First-principles data

Task: estimate the TASK result for selenium-site antimony (site 4 of 6) in a sheet of ZrHf4S4Se6 (doped with 8.33% antimony) (remark: doubtful).
Answer: total magnetic moment per cell 0.333 μ_B and largest atomic spin magnetic moment 0.079 μ_B

Task: estimate the HSE06 result for the neutral tellurium self-interstitial in CuSrTeO6 in No. 149 (27-atom simulation cell).
Answer: total magnetic moment per cell 3 μ_B and largest atomic spin magnetic moment 0.772 μ_B

Q: What does LDA give for iodine-site selenium (1-fold site) in RbC2N2I3 in No. 59 (1 of 12 replaced)?
A: The total magnetic moment per cell is 1.001 μ_B and the largest atomic spin magnetic moment is 0.298 μ_B.

Task: estimate the MVS result for germanium-site palladium in orthorhombic CuGeO3 in No. 51 (doped with 25% palladium) (remark: not the ground state; doubtful).
Answer: total magnetic moment per cell 1.999 μ_B and largest atomic spin magnetic moment 0.678 μ_B

Q: What does HSE06 give for Pb substituting for Au in KAuTe in P63/mmc (12.5% Pb) (remark: doubtful: a missing or small moment may come from starting with too little spin, or none)?
A: The total magnetic moment per cell is 0.000 μ_B and the largest atomic spin magnetic moment is 0.000 μ_B.

Q: What does PBEsol give for Fe substituting for Mn (site 1 of 2) in Cs2Mn3Se4 in Ibam (1 in 12) (remark: not the ground state; doubtful: it relaxed to a cell whose proportions differ from the given one's by over 8%)?
A: The total magnetic moment per cell is 57.77 μ_B and the largest atomic spin magnetic moment is 4.296 μ_B.

Q: What does PBEsol give for ruthenium-site chromium in L12 Ru3Nb in No. 221 (1 of 24 replaced) (remark: doubtful)?
A: The total magnetic moment per cell is 1.514 μ_B.

Task: estimate the r²SCAN result for Re substituting for Si (site 1 of 2) in 4H-SiC in P63mc (1 in 16).
Answer: total magnetic moment per cell 1 μ_B

Q: What does SOGGA give for a neutral copper interstitial defect in GaAuAg2F6 in No. 12 (30-atom simulation cell)?
A: The total magnetic moment per cell is 1 μ_B and the largest atomic spin magnetic moment is 0.384 μ_B.

Task: estimate the PBEsol+U result for rubidium-site cesium (12-fold site) in ErRb3P2O8 in No. 164 (doped with 16.7% cesium).
Answer: total magnetic moment per cell 6 μ_B and largest atomic spin magnetic moment 2.963 μ_B

Q: What does r²SCAN give for the neutral bromine self-interstitial in MnSrCs2Br6 in No. 164 (30-atom simulation cell)?
A: The total magnetic moment per cell is 14 μ_B and the largest atomic spin magnetic moment is 4.560 μ_B.

Q: What does r²SCAN give for a neutral selenium vacancy (next to 3 Ba, 1 Ca and 2 Sr) in CaSrBa2Se4 in No. 10 (32-atom simulation cell) (remark: doubtful)?
A: The total magnetic moment per cell is 0.500 μ_B and the largest atomic spin magnetic moment is 0.019 μ_B.

Task: estimate the r²SCAN result for a neutral lithium interstitial defect in Cu2CaSrF8 in No. 82 (24-atom simulation cell).
Answer: total magnetic moment per cell 3 μ_B and largest atomic spin magnetic moment 0.673 μ_B

Task: estimate the r²SCAN+D3(BJ)-ATM result for a neutral scandium vacancy (site 2 of 2) in SnSc2MgN4 in No. 25 (32-atom simulation cell) (remark: doubtful: the moment doesn't fit the electron count, so bands are partly filled on this k-mesh).
Answer: total magnetic moment per cell 2.894 μ_B and largest atomic spin magnetic moment 0.654 μ_B

Task: estimate the PBEsol result for In substituting for Cu in ilmenite-type CuVO3 in R-3 (1 in 8).
Answer: total magnetic moment per cell 1.999 μ_B and largest atomic spin magnetic moment 0.706 μ_B

Q: What does r²SCAN+D3(BJ) give for zinc-site aluminum in ZnSnMg2O4 in No. 25 (1 of 4 replaced) (remark: doubtful)?
A: The total magnetic moment per cell is 0.259 μ_B and the largest atomic spin magnetic moment is 0.017 μ_B.

Q: What does rev-vdW-DF2 give for a neutral Cd vacancy (next to 2 Cl and 4 O) in Cd5B3O9Cl in Cm (36-atom cell)?
A: The total magnetic moment per cell is 2 μ_B and the largest atomic spin magnetic moment is 0.131 μ_B.

Task: estimate the r²SCAN result for Cu substituting for Zn in Zn4B6O13 in I-43m (1 in 8).
Answer: total magnetic moment per cell 1 μ_B and largest atomic spin magnetic moment 0.691 μ_B

Task: estimate the HSE06+D3(BJ) result for Pb substituting for Sb (site 2 of 3) in ScSb3Se3Te3 in Cm (1 in 9) (remark: doubtful).
Answer: total magnetic moment per cell 0.500 μ_B and largest atomic spin magnetic moment 0.077 μ_B

Q: What does rVV10 give for selenium-site arsenic (site 4 of 4) in ZrSSe in No. 156 (doped with 25% arsenic) (remark: doubtful)?
A: The total magnetic moment per cell is 0.093 μ_B and the largest atomic spin magnetic moment is 0.051 μ_B.

Q: What does rVV10 give for neutral antisite sulfur on the gallium sublattice (site 3 of 3) in Ga3In5Se5S3 in No. 156 (48-atom simulation cell)?
A: The total magnetic moment per cell is 0.945 μ_B and the largest atomic spin magnetic moment is 0.191 μ_B.

Q: What does r²SCAN give for gallium-site cadmium (4-fold site) in Ga4ZnMgO8 in No. 160 (1 of 16 replaced)?
A: The total magnetic moment per cell is 1 μ_B and the largest atomic spin magnetic moment is 0.060 μ_B.

Q: What does PBEsol give for oxygen-site germanium (next to 2 V) in cubic V2HfO7 in No. 205 (1 of 28 replaced)?
A: The total magnetic moment per cell is 2 μ_B.

Task: estimate the r²SCAN result for Te substituting for Cl in Cs2TlTiCl6 in R-3 (1 in 18).
Answer: total magnetic moment per cell 2 μ_B and largest atomic spin magnetic moment 0.872 μ_B

Task: estimate the rMS-RPBEl result for silicon-site antimony in ordered SiS0.5Se1.5 in No. 8 (doped with 25% antimony).
Answer: total magnetic moment per cell 1 μ_B and largest atomic spin magnetic moment 0.228 μ_B

Q: What does rVV10 give for Fe substituting for Te in TeO2 in C2/c (1 in 8)?
A: The total magnetic moment per cell is 4 μ_B and the largest atomic spin magnetic moment is 2.916 μ_B.

Task: estimate the r²SCAN+D3(BJ) result for aluminum-site germanium (site 2 of 2) in Al2B4N5As in No. 146 (1 of 8 replaced).
Answer: total magnetic moment per cell 1 μ_B and largest atomic spin magnetic moment 0.044 μ_B

Task: estimate the r²SCAN result for cadmium-site tungsten in B1 CdS (1 of 16 replaced) (remark: doubtful: the moment doesn't fit the electron count, so bands are partly filled on this k-mesh).
Answer: total magnetic moment per cell 3.698 μ_B and largest atomic spin magnetic moment 2.008 μ_B

Q: What does r²SCAN+rVV10 give for a neutral phosphorus vacancy (next to 4 In) in AlIn5P2As4 in No. 156 (48-atom simulation cell) (remark: doubtful: the moment doesn't fit the electron count, so bands are partly filled on this k-mesh)?
A: The total magnetic moment per cell is 0.556 μ_B and the largest atomic spin magnetic moment is 0.040 μ_B.

Q: What does LDA give for a neutral As vacancy (site 1 of 2) in Al5As4Sb in Imm2 (30-atom cell) (remark: doubtful: the moment doesn't fit the electron count, so bands are partly filled on this k-mesh)?
A: The total magnetic moment per cell is 0.780 μ_B and the largest atomic spin magnetic moment is 0.044 μ_B.

Task: estimate the HSE06 result for Zr substituting for Gd in GdNiSb in F-43m (1 in 8) (remark: doubtful: the k-mesh, or the interpolation on it, may be too coarse).
Answer: total magnetic moment per cell 50 μ_B

Task: estimate the r²SCAN+D4 result for a neutral fluorine vacancy in CsClF2 in No. 166 (32-atom simulation cell).
Answer: total magnetic moment per cell 1 μ_B and largest atomic spin magnetic moment 0.467 μ_B